Simulation summary

HSE06 run on zinc-blende gallium phosphide, Ga-site Cd next to a Ga vacancy defect (remark: Cd_Ga–v_Ga can rearrange into a lower defect; shallow levels aren't counted) finished: lowest stable q = -4 e
r2SCAN with HSE06 band edges run on 4H-silicon carbide, C-site H, Wyck. 2a, frac. coords. 0 0 0.19, most defect-favoring growth limit (remark: further charges may be stable) finished: energy of formation for net charge +3 with the electron chemical potential at the VBM = 1.20 eV, energy of formation for net charge +2 with the electron chemical potential at the VBM = 2.18 eV, energy of formation for net charge +1 with the electron chemical potential at the VBM = 3.01 eV, energy of formation for net charge 0 with the electron chemical potential at the VBM = 5.04 eV, energy of formation for net charge -1 with the electron chemical potential at the VBM = 7.78 eV, energy of formation for net charge -2 with the electron chemical potential at the VBM = 11.11 eV
HSE06 run on monoclinic ordered Hf0.5Zr0.5O2 (space group Pc, no. 7), Hf-site Sr next to Hf-site W, ordered alloy structure (remark: the host may rearrange around Sr_Hf–W_Hf(+3); shallow levels aren't counted) finished: most positive stable charge state = 3 e
DD-RSH-CAM run on rhombohedral ordered Hf0.75Zr0.25S2 (space group R-3m, no. 166), S vacancy defect, Wyck. 18h, x/a = 0.17, y/b = 0.83, z/c = 0.09 (remark: further charges may be stable) finished: (+2/+1) double donor level above the valence band = 1.86 eV, (+2/+1) double donor level below the conduction band = 0.09 eV, (+1/0) donor level above the valence band = 1.92 eV, (+1/0) donor level below the conduction band = 0.02 eV